Simulation summary

Compound & Space group & Case & Functional & Result \\
\hline
Co5Ru2 & - & (0001) surface slab, ~14 Å slab cut parallel to the {111} planes of the cubic parent structure & HSE06 & theoretical bandgap 0.00 eV \\
orthorhombic Ti2GeSi3 & Pmm2 & - & r2SCAN & mean density of states in a window of roughly ±0.2 eV centred on EF 0.432 states/eV per atom \\